Calculated properties

GFN1-xTB (tight binding) run on Nb2WReS8 (Pm) (remark: doubtful: it includes the strain energy of another functional's geometry) finished: energy relative to the Pmm2 order with 0% unlike pairs = -91.07 meV/atom